Computed values

| compound | case | theory | remark | Bader charge of O (ground state) [e] | Bader charge of O (with the core hole, counting its charge) [e] |
|---|---|---|---|---|---|
| dried amorphous SiO$_{2}$ surface with strained, exposed Si and a free OH density of 1.4 nm⁻² | surface O atom (bonded to 2 Si, and to Hf of the adsorbate; 0.5 Å below the adsorbate-free surface's top heavy atom) beside intact adsorbed Hf(NEtMe)4, coverage 0.69 per nm² | r2SCAN on r2SCAN+rVV10 geometries | one small patch, and a learned potential made the glass; the surface is metastable, as it has a lower form; at best metastable, as a reacted form is lower | -1.58 | -0.93 |